Simulation summary

formula, case, functional, remark, ground-state Bader charge of C [e], q_Bader(C) with the core hole (hole charge included) [e], "number of electrons gained by the adsorbate on core-hole formation from Bader analysis, which overestimates the charge transfer", range of initial-state C 1s core-level shifts among like atoms (max − min) [eV]
dehydrated amorphous SiO2 surface exposing strained silicon atoms and bearing 1.4 free OH groups per square nanometer, "C atom (in C9H24N3Zr; bonded to 3 H and N; C-N 1.44 Å; one of 2 alike) of reacted Zr(NEtMe)4 (split into C9H24N3Zr (on O and Si) and C3H8N (on Si)), coverage 0.69 per nm²", r²SCAN on r²SCAN+rVV10 geometries, "one small patch, and a learned potential made the glass; the surface is metastable, as it has a lower form; other products may be lower", 0.48, -0.73, 0.13, 0.33